Simulation summary

Crystal & Space group & Case & Functional & Vacuum work function [eV] \\
\hline
NpRh$_{2}$Ge$_{2}$ & I4/mmm & (001) surface, Np-terminated, with Ge beneath & DFT (r2SCAN) & 2.67 \\
ZnGeAs$_{2}$ & R3m & (01$\bar{1}$2) surface, Zn-terminated, with Ge beneath & DFT (r2SCAN) & 5.01 \\
CaCu5Al7 & Imm2 & (011) surface, ending in CaCu2 over Al & DFT (r2SCAN) & 3.08 \\
Ag$_{2}$NiRhO$_{4}$ & P2/m & (001) surface, terminated by 2 Ag, with 2 O beneath & DFT (r2SCAN) & 5.00 \\
Sc$_{3}$S$_{4}$ & C2/m & (001) surface, S-terminated, with Sc beneath & DFT (r2SCAN) & 4.12 \\
CaAgP & P$\bar{6}$2m & (10$\bar{1}$0) surface, terminated by half a plane of CaAgP, with Ag beneath & DFT (r2SCAN) & 3.30 \\
La5Pt2 & C2/c & (110) surface, ending in La over LaPt & DFT (r2SCAN) & 2.67 \\
ZrFe6Ge4 & R-3m & (10-11) surface, ending in Zr over Fe & DFT (r2SCAN) & 3.39 \\
V$_{4}$ZnGeC$_{2}$ & P$\bar{6}$m2 & (0001) surface, V-terminated, with C beneath & DFT (r2SCAN) & 4.71 \\
NiAs-type PtBi & - & (10$\bar{1}$0) surface, Bi-terminated, with 2 Pt beneath & DFT (r2SCAN) & 4.16 \\
TiTa3B4 & Pmm2 & (001) surface, ending in Ti over B & DFT (r2SCAN) & 3.55 \\
Fe$_{3}$B$_{4}$ & Immm & (011) surface, B-terminated, with Fe beneath & DFT (r2SCAN) & 5.21 \\